Computed values

compound & space group & system & functional & remark & result \\
\hline
CO(ads) on NiSi(111), mixed Ni–Si termination & - & A = 1.16 nm² & rev-vdW-DF2 & - & Φ at 0.9 adsorbates per nm² 5.08 eV; mean Bader partial charge summed over each adsorbate, at 0.9 adsorbates per square nanometer -2.22 e; Φ at 3.5 adsorbates per nm² 5.30 eV; mean Bader partial charge summed over each adsorbate, at 3.5 adsorbates per square nanometer -1.70 e; Φ at 5.2 adsorbates per nm² 5.24 eV; mean Bader partial charge summed over each adsorbate, at 5.2 adsorbates per square nanometer -1.20 e \\
TiSi$_2$ & Fddd, orthorhombic & free-standing 0.44 nm diameter [010] nanowire, a shortest and c longest, Ti$_3$Si$_6$ per period, 9 atoms in total & r2SCAN meta-GGA & this method missed its lab check on elements' work functions; partly reconstructed from the ideal cut; magnetic here, unlike the bulk, perhaps spuriously; counted from a Fermi level inside its gap & electron work function 4.47 eV \\
carbon adatom layer on the CoAl(110) surface exposing both aluminum and cobalt & - & A = 0.91 nm² & rev-vdW-DF2 & the program warned about an electronic state & Φ at 8.8 adsorbates per nm² 5.51 eV; mean Bader partial charge summed over each adsorbate, at 8.8 adsorbates per square nanometer -1.20 e \\
clean (110) facet of Mo & - & full inhibitor layer of benzenethiol (bound by PhSH → C6H5* + S* + ½ H2), 2.0 molecules per nm² in a 1.54 nm² surface cell & r2SCAN+rVV10 & the first product reacted further; this form may be reached only by further steps & E$_{vac}$ − E$_F$ 3.95 eV \\
TaN & P-6m2, hexagonal & free-standing 0.46 nm diameter [10-10] nanowire, 8 atoms/cell, cell formula Ta$_4$N$_4$ & RPBE on rescaled r2SCAN geometries & this method missed its lab check on elements' work functions; partly reconstructed from the ideal cut; counted from a Fermi level inside its gap & electron work function 3.95 eV \\
N overlayer of adatoms on Al-terminated Al$_3$Ta(110) & - & A = 1.4 nm² & rev-vdW-DF2 & the surface itself rearranges; at best metastable in rev-vdW-DF2; lies above a mixture of thinner and denser layers in rev-vdW-DF2; may be far too high, as forms that rebuild the surface were set aside & Φ at 8.6 adsorbates per nm² 4.23 eV; Φ at 10.8 adsorbates per nm² 4.45 eV \\
fully strained (unrelaxed in-plane) epitaxial Ti layer on V(100) & - & 2 ML film & r2SCAN+rVV10 & the slab's magnetism may be an artefact & E$_{vac}$ − E$_F$ 4.07 eV; nearest-neighbor distance from the first layer to substrate V 2.74 Å; layer-resolved Hirshfeld spin moment per atom of the top layer, absolute value 0.95 μB; ε$_d$ − E$_F$ (top layer) 1.20 eV \\
Ag & Fm-3m, cubic & free-standing 0.46 nm diameter [100] nanowire, 4 atoms in one repeat length & RPBE on rescaled r2SCAN geometries & this method missed its lab check on elements' work functions & electron work function 4.10 eV \\
MoP & P-6m2, hexagonal & free-standing 4.93 nm thick (0001) film, 31-layer slab, Mo-terminated on both sides & PBEsol on rescaled r2SCAN geometries & this method missed its lab check on elements' work functions & electron work function 4.17 eV \\
an adlayer of iPr-amd on Al-terminated θ-CuAl2(001) & - & 1.83 nm² cell, iPr-amd: N,N'-diisopropylacetamidinate & rev-vdW-DF2 & - & Φ at 2.2 adsorbates per nm² 2.36 eV; mean Bader partial charge summed over each adsorbate, at 2.2 adsorbates per square nanometer -1.06 e \\
Co & P6$_3$/mmc, hexagonal & free-standing 1.78 nm thick (0001) film, 9 ML thick & RPBE on rescaled PBEsol geometries & this method missed its lab check on elements' work functions & electron work function 4.73 eV \\
epitaxial Mo film lattice-matched in plane to single-layer MoS$_2$ & - & 2 ML film & r2SCAN+rVV10 & - & E$_{vac}$ − E$_F$ 3.76 eV; nearest-neighbor distance from the first layer to substrate S 2.55 Å; first-layer Bader charge per atom 0.22 e; layer-resolved Hirshfeld spin moment per atom of the top layer, absolute value 0.00 μB; ε$_d$ − E$_F$ (top layer) 0.03 eV \\
H/Al(110) with 2.2 H atoms nm⁻² adsorbed on the originally clean surface & - & cell area 0.90 nm² & r2SCAN+rVV10 & this method missed its lab check on level shifts & φ 4.57 eV; work-function difference, modified minus unmodified surface 0.39 eV \\
an adlayer of atomic Ni on Al/Ni-terminated NiAl(110) & - & 0.94 nm² cell & rev-vdW-DF2 & lies above a mixture of thinner and denser layers in rev-vdW-DF2; the program warned about an electronic state & Φ at 10.7 adsorbates per nm² 4.86 eV; mean Bader partial charge summed over each adsorbate, at 10.7 adsorbates per square nanometer -0.43 e; Φ at 14.9 adsorbates per nm² 5.03 eV; mean Bader partial charge summed over each adsorbate, at 14.9 adsorbates per square nanometer -0.38 e \\
pseudomorphic V on Rh(111) & - & 3 monolayers & r2SCAN+rVV10 & the slab's magnetism may be an artefact & E$_{vac}$ − E$_F$ 4.72 eV; nearest-neighbor distance from the first layer to substrate Rh 2.56 Å; first-layer Bader charge per atom 0.42 e; layer-resolved Hirshfeld spin moment per atom of the top layer, absolute value 0.92 μB; ε$_d$ − E$_F$ (top layer) 0.65 eV \\
an adlayer of PF3 on Si-terminated MnP-type RhSi(011) (axes b < a < c) & - & 1.58 nm² cell & rev-vdW-DF2 & - & Φ at 2.5 adsorbates per nm² 5.30 eV; mean Bader partial charge summed over each adsorbate, at 2.5 adsorbates per square nanometer -0.02 e; Φ at 3.2 adsorbates per nm² 5.32 eV; mean Bader partial charge summed over each adsorbate, at 3.2 adsorbates per square nanometer -0.01 e; Φ at 3.8 adsorbates per nm² 5.35 eV; mean Bader partial charge summed over each adsorbate, at 3.8 adsorbates per square nanometer 0.00 e \\
an adlayer of CN on Ir(111) & - & 1.03 nm² cell & rev-vdW-DF2 & - & Φ at 9.7 adsorbates per nm² 8.55 eV; mean Bader partial charge summed over each adsorbate, at 9.7 adsorbates per square nanometer -0.34 e; Φ at 10.7 adsorbates per nm² 9.11 eV; mean Bader partial charge summed over each adsorbate, at 10.7 adsorbates per square nanometer -0.30 e; Φ at 11.6 adsorbates per nm² 9.23 eV; mean Bader partial charge summed over each adsorbate, at 11.6 adsorbates per square nanometer -0.27 e \\
initially bare CoSi2(111), ending in a Si-Co-Si trilayer, after adsorbing 0.9 F per nm² & - & cell area 1.10 nm² & r2SCAN+rVV10 & - & φ 5.46 eV; work-function difference, modified minus unmodified surface 0.13 eV \\
layer of OH adsorbed on the silicon-terminated (210) face of HfSi (indexed with b < c < a) & - & A = 1.07 nm² & rev-vdW-DF2 & - & Φ at 0.9 adsorbates per nm² 4.30 eV; mean Bader partial charge summed over each adsorbate, at 0.9 adsorbates per square nanometer -0.61 e; Φ at 3.7 adsorbates per nm² 4.24 eV; mean Bader partial charge summed over each adsorbate, at 3.7 adsorbates per square nanometer -0.61 e; Φ at 7.5 adsorbates per nm² 4.37 eV; mean Bader partial charge summed over each adsorbate, at 7.5 adsorbates per square nanometer -0.65 e \\
Ru & P6$_3$/mmc, hexagonal & free-standing 0.94 nm diameter [2-1-10] nanowire, 14 atoms in one repeat length & PBEsol on rescaled r2SCAN geometries & this method missed its lab check on elements' work functions & electron work function 4.74 eV \\
W & Im-3m, cubic & free-standing 0.6 nm diameter [110] nanowire, 8 atoms in one repeat length & RPBE on rescaled r2SCAN geometries & this method missed its lab check on elements' work functions & electron work function 4.07 eV \\
layer of adsorbed AlF on aluminum-terminated Al$_3$Ti (110) & - & A = 1.4 nm² & rev-vdW-DF2 & at best metastable in rev-vdW-DF2 & Φ at 10.7 adsorbates per nm² 4.46 eV; Φ at 12.9 adsorbates per nm² 5.90 eV \\
an adlayer of atomic F on Si-terminated IrSi(011) (axes b < a < c) & - & 1.57 nm² cell & rev-vdW-DF2 & the surface itself rearranges & Φ at 5.7 adsorbates per nm² 6.74 eV; mean Bader partial charge summed over each adsorbate, at 5.7 adsorbates per square nanometer -0.84 e; Φ at 6.4 adsorbates per nm² 6.84 eV; mean Bader partial charge summed over each adsorbate, at 6.4 adsorbates per square nanometer -0.84 e \\
layer of adsorbed CHC on silicon-terminated Mo$_3$Si (110) & - & A = 1.35 nm² & rev-vdW-DF2 & the surface itself rearranges & Φ at 11.8 adsorbates per nm² 3.38 eV; mean Bader partial charge summed over each adsorbate, at 11.8 adsorbates per square nanometer -1.61 e \\
CoSi(100) with a mixed Co/Si surface termination, covered by an acac adlayer & - & 1.17 nm² cell, acac: acetylacetonate & rev-vdW-DF2 & - & Φ at 3.4 adsorbates per nm² 3.03 eV; mean Bader partial charge summed over each adsorbate, at 3.4 adsorbates per square nanometer -0.95 e; Φ at 4.3 adsorbates per nm² 4.56 eV; mean Bader partial charge summed over each adsorbate, at 4.3 adsorbates per square nanometer -0.86 e; Φ at 5.1 adsorbates per nm² 4.15 eV; mean Bader partial charge summed over each adsorbate, at 5.1 adsorbates per square nanometer -0.81 e \\
initially bare Ni(110), after adsorbing 17.7 H per nm² & - & 0.68 nm² cell & r2SCAN+rVV10 & its electronic state is in doubt; this method missed its lab check on level shifts & φ 5.29 eV; work-function difference, modified minus unmodified surface 0.98 eV \\
pseudomorphic silver on the bare (100) face of cubic-phase TaN & - & 3 ML film & r2SCAN+rVV10 & a soft, vacancy-free slab, unlike the real crystal; the slab's layers can slide, which moves energies by 0.2 eV & E$_{vac}$ − E$_F$ 4.16 eV; nearest-neighbor distance from the first layer to substrate N 2.37 Å; first-layer Bader charge per atom -0.02 e; layer-resolved Hirshfeld spin moment per atom of the top layer, absolute value 0.00 μB; ε$_d$ − E$_F$ (top layer) -4.23 eV \\
H overlayer of adatoms on Si-terminated NiSi$_2$(111) & - & A = 1.15 nm² & rev-vdW-DF2 & - & Φ at 7.8 adsorbates per nm² 4.84 eV; mean Bader partial charge summed over each adsorbate, at 7.8 adsorbates per square nanometer -0.60 e; Φ at 10.4 adsorbates per nm² 4.62 eV; mean Bader partial charge summed over each adsorbate, at 10.4 adsorbates per square nanometer -0.52 e; Φ at 13.0 adsorbates per nm² 4.55 eV; mean Bader partial charge summed over each adsorbate, at 13.0 adsorbates per square nanometer -0.52 e \\
fully strained (unrelaxed in-plane) epitaxial W layer on Al(100) & - & overlayer coverage Θ = 1 monolayer & r2SCAN+rVV10 & - & E$_{vac}$ − E$_F$ 5.32 eV; nearest-neighbor distance from the first layer to substrate Al 2.74 Å; layer-resolved Hirshfeld spin moment per atom of the top layer, absolute value 0.00 μB; ε$_d$ − E$_F$ (top layer) -0.09 eV \\
pseudomorphic Ti on Ir(100) & - & 2 monolayers & r2SCAN+rVV10 & - & E$_{vac}$ − E$_F$ 4.28 eV; nearest-neighbor distance from the first layer to substrate Ir 2.78 Å; layer-resolved Hirshfeld spin moment per atom of the top layer, absolute value 1.18 μB; ε$_d$ − E$_F$ (top layer) 1.48 eV \\
RuO$_2$(110), initially unterminated, after 3.4 O/nm² were exchanged for 2 Cl each & - & cell area 1.18 nm² & r2SCAN+rVV10 & its electronic state is in doubt & φ 6.53 eV; work-function difference, modified minus unmodified surface 0.85 eV \\
layer of adsorbed SiH on silicon-terminated TaSi$_2$ (10-12) & - & A = 1.53 nm² & rev-vdW-DF2 & - & Φ at 5.9 adsorbates per nm² 4.56 eV; mean Bader partial charge summed over each adsorbate, at 5.9 adsorbates per square nanometer -0.16 e; Φ at 9.8 adsorbates per nm² 4.33 eV; mean Bader partial charge summed over each adsorbate, at 9.8 adsorbates per square nanometer -0.12 e \\